DFT results

When CaYbGe$_2$N$_4$ (I-4, no. 82) is calculated with r²SCAN, the density of states effective mass for electrons is 0.38 m_0, the effective density of states in the conduction band at 300 K is 5.9e+18 cm⁻³, the energy of the next conduction band above the lowest one is 1.35 eV and the energy separation ΔE to the next valence band is 0.00 eV. When Cs$_4$HfSe$_4$ (I-42m, no. 121) is calculated with r²SCAN+rVV10, the density of states effective mass for electrons is 0.91 m_0, the effective density of states in the conduction band at 300 K is 2.2e+19 cm⁻³, the energy of the next conduction band above the lowest one is 0.30 eV, the effective mass of holes is 3.1 m_0, the valence band DOS mass is 4.8 m_0 and the effective density of states for holes at T = 300 K is 2.7e+20 cm⁻³. We ran r²SCAN+U on CeTiF$_6$ (Immm, no. 71) and found that its density of states effective mass for electrons is 10 m_0, its effective density of states in the conduction band at 300 K is 8.2e+20 cm⁻³, its energy offset of the next same-spin conduction band is 0.00 eV, its separation between the spin-up and spin-down conduction band minima is 0.64 eV, its effective mass of holes is 17 m_0 and its valence band DOS mass is 8.7 m_0. When Ca$_3$UO$_6$ (R-3, no. 148) is calculated with r²SCAN, the density of states effective mass for electrons is 25 m_0, the effective density of states in the conduction band at 300 K is 3.2e+21 cm⁻³, the energy of the next conduction band above the lowest one is 0.00 eV, the effective mass of holes is 4.6 m_0, the valence band DOS mass is 8.4 m_0 and the effective density of states for holes at T = 300 K is 6.1e+20 cm⁻³. We ran r²SCAN on Hf$_2$ZrPd$_4$Sb$_4$ (I-42m, no. 121) and found that its density of states effective mass for electrons is 1.1 m_0, its effective density of states in the conduction band at 300 K is 2.9e+19 cm⁻³, its energy of the next conduction band above the lowest one is 0.04 eV, its effective mass of holes is 0.60 m_0, its valence band DOS mass is 1.6 m_0 and its effective density of states for holes at T = 300 K is 5e+19 cm⁻³. When Rb$_3$DyY$_2$Se$_6$ (C2/m, no. 12) is calculated with r²SCAN+rVV10, the density of states effective mass for electrons is 1.4 m_0, the effective density of states in the conduction band at 300 K is 3.9e+19 cm⁻³, the energy of the next conduction band above the lowest one is 0.32 eV, the effective mass of holes is 0.75 m_0, the valence band DOS mass is 1.4 m_0 and the effective density of states for holes at T = 300 K is 4.4e+19 cm⁻³. When InTiSnCl$_6$ (C2, no. 5) is calculated with r²SCAN+U+rVV10, the density of states effective mass for electrons is 8.6 m_0, the effective density of states in the conduction band at 300 K is 6.3e+20 cm⁻³, the energy offset of the next same-spin conduction band is 0.01 eV, the separation between the spin-up and spin-down conduction band minima is 0.58 eV, the effective mass of holes is 2.5 m_0 and the valence band DOS mass is 1.7 m_0. We ran r²SCAN on CuPdF$_4$ (Pc, no. 7) and found that its density of states effective mass for electrons is 8.8 m_0, its effective density of states in the conduction band at 300 K is 6.6e+20 cm⁻³, its energy offset of the next same-spin conduction band is 0.41 eV, its effective mass of holes is 5.4 m_0, its valence band DOS mass is 5.3 m_0 and its effective density of states for holes at T = 300 K is 3e+20 cm⁻³. When Cs$_2$Te (Pnma, no. 62) is calculated with r²SCAN+rVV10, the density of states effective mass for electrons is 0.31 m_0, the effective density of states in the conduction band at 300 K is 4.3e+18 cm⁻³, the energy of the next conduction band above the lowest one is 0.26 eV, the effective mass of holes is 1.7 m_0, the valence band DOS mass is 2.0 m_0 and the effective density of states for holes at T = 300 K is 7.1e+19 cm⁻³. When C12H10Br2N2 (P21/c) is calculated with r²SCAN+rVV10, the density of states effective mass for electrons is 2.3 m_0, the effective density of states in the conduction band at 300 K is 8.9e+19 cm⁻³, the energy of the next conduction band above the lowest one is 0.00 eV, the effective mass of holes is 4.8 m_0, the valence band DOS mass is 4.0 m_0 and the effective density of states for holes at T = 300 K is 2e+20 cm⁻³. When CoGe (Pnma, no. 62) is calculated with r²SCAN, the density of states effective mass for electrons is 3.3 m_0, the effective density of states in the conduction band at 300 K is 1.5e+20 cm⁻³, the energy offset of the next same-spin conduction band is 0.30 eV, the effective mass of holes is 0.52 m_0, the valence band DOS mass is 0.91 m_0 and the effective density of states for holes at T = 300 K is 2.2e+19 cm⁻³. We ran r²SCAN+rVV10 on Dy$_3$NTe$_3$ (P2$_1$/c, no. 14) and found that its density of states effective mass for electrons is 1.8 m_0, its effective density of states in the conduction band at 300 K is 5.9e+19 cm⁻³, its energy of the next conduction band above the lowest one is 0.08 eV, its effective mass of holes is 0.44 m_0, its valence band DOS mass is 0.52 m_0 and its effective density of states for holes at T = 300 K is 9.3e+18 cm⁻³. We ran r²SCAN+rVV10 on Y$_2$GeCl$_2$ (R-3m, no. 166) and found that its density of states effective mass for electrons is 1.7 m_0, its effective density of states in the conduction band at 300 K is 5.5e+19 cm⁻³, its energy of the next conduction band above the lowest one is 2.05 eV, its effective mass of holes is 1.0 m_0, its valence band DOS mass is 2.5 m_0 and its effective density of states for holes at T = 300 K is 9.7e+19 cm⁻³. We ran r²SCAN+rVV10 on RbKTlCl$_3$ (P2$_1$/m, no. 11) and found that its density of states effective mass for electrons is 5.1 m_0, its effective density of states in the conduction band at 300 K is 2.9e+20 cm⁻³, its energy of the next conduction band above the lowest one is 0.00 eV, its effective mass of holes is 3.4 m_0, its valence band DOS mass is 5.0 m_0 and its effective density of states for holes at T = 300 K is 2.8e+20 cm⁻³. When NaCeIn$_2$I$_6$ (R3, no. 146) is calculated with r²SCAN+U, the density of states effective mass for electrons is 21 m_0, the effective density of states in the conduction band at 300 K is 2.4e+21 cm⁻³, the energy offset of the next same-spin conduction band is 0.00 eV, the separation between the spin-up and spin-down conduction band minima is 0.89 eV, the effective mass of holes is 1.6 m_0 and the valence band DOS mass is 1.7 m_0. We ran r²SCAN+rVV10 on Rb$_3$NaAg$_2$Sb$_2$ (Pm, no. 6) and found that its density of states effective mass for electrons is 0.43 m_0, its effective density of states in the conduction band at 300 K is 7.1e+18 cm⁻³, its energy of the next conduction band above the lowest one is 0.35 eV, its effective mass of holes is 2.7 m_0, its valence band DOS mass is 3.5 m_0 and its effective density of states for holes at T = 300 K is 1.6e+20 cm⁻³. We ran r²SCAN on monoclinic Li$_3$In$_2$(PO$_4$)$_3$ and found that its density of states effective mass for electrons is 0.56 m_0, its effective density of states in the conduction band at 300 K is 1.1e+19 cm⁻³, its energy of the next conduction band above the lowest one is 0.71 eV, its effective mass of holes is 9.5 m_0, its valence band DOS mass is 13 m_0 and its effective density of states for holes at T = 300 K is 1.2e+21 cm⁻³. When LiPr(CO$_3$)$_2$ (C2/c, no. 15) is calculated with r²SCAN, the density of states effective mass for electrons is 2.9 m_0, the effective density of states in the conduction band at 300 K is 1.2e+20 cm⁻³, the energy of the next conduction band above the lowest one is 0.17 eV, the effective mass of holes is 4.6 m_0, the valence band DOS mass is 6.3 m_0 and the effective density of states for holes at T = 300 K is 4e+20 cm⁻³. We ran r²SCAN on TlTiO(PO$_4$) (Pnna, no. 52) and found that its density of states effective mass for electrons is 3.4 m_0, its effective density of states in the conduction band at 300 K is 1.6e+20 cm⁻³, its energy of the next conduction band above the lowest one is 0.00 eV, its effective mass of holes is 1.4 m_0, its valence band DOS mass is 1.6 m_0 and its effective density of states for holes at T = 300 K is 4.9e+19 cm⁻³. When C9H3BrOS2 (P-1) is calculated with r²SCAN+rVV10, the density of states effective mass for electrons is 8.0 m_0, the effective density of states in the conduction band at 300 K is 5.7e+20 cm⁻³, the energy of the next conduction band above the lowest one is 0.01 eV, the effective mass of holes is 23 m_0, the valence band DOS mass is 11 m_0 and the effective density of states for holes at T = 300 K is 9.4e+20 cm⁻³. When Ag$_2$FeGeS$_4$ (I-42m, no. 121) is calculated with r²SCAN, the density of states effective mass for electrons is 4.4 m_0, the effective density of states in the conduction band at 300 K is 2.3e+20 cm⁻³, the energy offset of the next same-spin conduction band is 0.16 eV, the effective mass of holes is 4.1 m_0, the valence band DOS mass is 7.2 m_0 and the effective density of states for holes at T = 300 K is 4.9e+20 cm⁻³. When CdAlBiTe (R3m, no. 160) is calculated with r²SCAN+rVV10, the density of states effective mass for electrons is 0.037 m_0, the effective density of states in the conduction band at 300 K is 1.8e+17 cm⁻³, the energy of the next conduction band above the lowest one is 1.04 eV, the effective mass of holes is 0.35 m_0, the valence band DOS mass is 0.88 m_0 and the effective density of states for holes at T = 300 K is 2.1e+19 cm⁻³. We ran r²SCAN on Tl$_2$SnO$_3$ (Pnma, no. 62) and found that its density of states effective mass for electrons is 0.33 m_0, its effective density of states in the conduction band at 300 K is 4.8e+18 cm⁻³, its energy of the next conduction band above the lowest one is 0.12 eV, its effective mass of holes is 0.74 m_0, its valence band DOS mass is 2.6 m_0 and its effective density of states for holes at T = 300 K is 1e+20 cm⁻³. We ran r²SCAN+U on BiMoO$_4$ (Pnc2, no. 30) and found that its density of states effective mass for electrons is 2.9 m_0, its effective density of states in the conduction band at 300 K is 1.2e+20 cm⁻³, its energy offset of the next same-spin conduction band is 0.00 eV, its effective mass of holes is 2.9 m_0, its valence band DOS mass is 4.0 m_0 and its effective density of states for holes at T = 300 K is 2e+20 cm⁻³. When Rb2Li3AlO4 (Ibam) is calculated with r²SCAN, the density of states effective mass for electrons is 0.45 m_0, the effective density of states in the conduction band at 300 K is 7.5e+18 cm⁻³, the energy of the next conduction band above the lowest one is 1.18 eV, the effective mass of holes is 2.7 m_0, the valence band DOS mass is 2.7 m_0 and the effective density of states for holes at T = 300 K is 1.1e+20 cm⁻³. We ran r²SCAN+U+rVV10 on AgMnCl$_5$ (Cc, no. 9) and found that its density of states effective mass for electrons is 6.5 m_0, its effective density of states in the conduction band at 300 K is 4.2e+20 cm⁻³, its energy offset of the next same-spin conduction band is 0.39 eV, its effective mass of holes is 5.3 m_0, its valence band DOS mass is 7.8 m_0 and its effective density of states for holes at T = 300 K is 5.5e+20 cm⁻³. We ran r²SCAN on BaAg$_2$Pa$_2$O$_7$ (Immm, no. 71) and found that its density of states effective mass for electrons is 0.71 m_0, its effective density of states in the conduction band at 300 K is 1.5e+19 cm⁻³, its energy of the next conduction band above the lowest one is 0.87 eV, its effective mass of holes is 2.8 m_0, its valence band DOS mass is 4.3 m_0 and its effective density of states for holes at T = 300 K is 2.2e+20 cm⁻³. When PtCOCl$_2$ (P4$_2$/m, no. 84) is calculated with r²SCAN+rVV10, the density of states effective mass for electrons is 5.1 m_0, the effective density of states in the conduction band at 300 K is 2.9e+20 cm⁻³, the energy of the next conduction band above the lowest one is 0.00 eV, the effective mass of holes is 3.2 m_0, the valence band DOS mass is 5.4 m_0 and the effective density of states for holes at T = 300 K is 3.2e+20 cm⁻³. We ran r²SCAN+rVV10 on AgF2 (Immm) and found that its density of states effective mass for electrons is 7.2 m_0, its effective density of states in the conduction band at 300 K is 4.8e+20 cm⁻³, its energy offset of the next same-spin conduction band is 4.44 eV, its effective mass of holes is 4.3 m_0, its valence band DOS mass is 5.0 m_0 and its effective density of states for holes at T = 300 K is 2.8e+20 cm⁻³. When BaSrSeS (R3m, no. 160) is calculated with r²SCAN+rVV10, the density of states effective mass for electrons is 1.0 m_0, the effective density of states in the conduction band at 300 K is 2.7e+19 cm⁻³, the energy of the next conduction band above the lowest one is 2.72 eV, the effective mass of holes is 0.96 m_0, the valence band DOS mass is 1.8 m_0 and the effective density of states for holes at T = 300 K is 5.8e+19 cm⁻³. We ran r²SCAN+rVV10 on UOAt (P4/nmm, no. 129) and found that its density of states effective mass for electrons is 1.2 m_0, its effective density of states in the conduction band at 300 K is 3.2e+19 cm⁻³, its energy offset of the next same-spin conduction band is 0.04 eV, its separation between the spin-up and spin-down conduction band minima is 0.31 eV, its effective mass of holes is 3.8 m_0 and its valence band DOS mass is 3.9 m_0. When Tl$_2$Sn$_2$Si$_2$O$_7$ (P-3m1, no. 164) is calculated with r²SCAN, the density of states effective mass for electrons is 0.76 m_0, the effective density of states in the conduction band at 300 K is 1.7e+19 cm⁻³, the energy of the next conduction band above the lowest one is 1.28 eV, the effective mass of holes is 2.2 m_0, the valence band DOS mass is 2.9 m_0 and the effective density of states for holes at T = 300 K is 1.3e+20 cm⁻³.